First-principles data

formula  symmetry  case  theory  result
Li2Ni4Si4O13  P-1  element: Li  a learned potential, harmonic, on a structure that the potential relaxed and DFT didn't  lowest Γ-point optical phonon frequency from a machine-learned potential (negative if imaginary) -17 1/cm; highest Γ-point phonon frequency without LO-TO splitting (machine-learning potential) 1242 1/cm; minimum phonon frequency over cell-doubling q-points with a machine-learned interatomic potential (negative values denote imaginary frequencies) -18 1/cm; highest phonon wavenumber calculated with a machine-learning force field 1259 1/cm
La2MgGeO6  R-3  -  a learned potential, harmonic, on a structure that the potential relaxed and DFT didn't  lowest Γ-point optical phonon frequency from a machine-learned potential (negative if imaginary) 47 1/cm; highest Γ-point phonon frequency without LO-TO splitting (machine-learning potential) 752 1/cm; minimum phonon frequency over cell-doubling q-points with a machine-learned interatomic potential (negative values denote imaginary frequencies) 69 1/cm; imaginary soft-mode frequency from an ML potential (most negative value, 0 if none) 0 1/cm; highest phonon wavenumber calculated with a machine-learning force field 754 1/cm; average vibrational frequency calculated with a machine-learned force field 354 1/cm
Y3ZrO6  P21/m  -  a learned potential, harmonic, on a structure that the potential relaxed and DFT didn't  lowest Γ-point optical phonon frequency from a machine-learned potential (negative if imaginary) 58 1/cm; highest Γ-point phonon frequency without LO-TO splitting (machine-learning potential) 616 1/cm; minimum phonon frequency over cell-doubling q-points with a machine-learned interatomic potential (negative values denote imaginary frequencies) -212 1/cm; imaginary soft-mode frequency from an ML potential (most negative value, 0 if none) -212 1/cm; highest phonon wavenumber calculated with a machine-learning force field 616 1/cm
La2Si3O9  P63/m  -  a learned potential, harmonic, on a structure that the potential relaxed and DFT didn't  lowest Γ-point optical phonon frequency from a machine-learned potential (negative if imaginary) 72 1/cm; highest Γ-point phonon frequency without LO-TO splitting (machine-learning potential) 1093 1/cm; minimum phonon frequency over cell-doubling q-points with a machine-learned interatomic potential (negative values denote imaginary frequencies) 44 1/cm; imaginary soft-mode frequency from an ML potential (most negative value, 0 if none) 0 1/cm; highest phonon wavenumber calculated with a machine-learning force field 1103 1/cm; average vibrational frequency calculated with a machine-learned force field 466 1/cm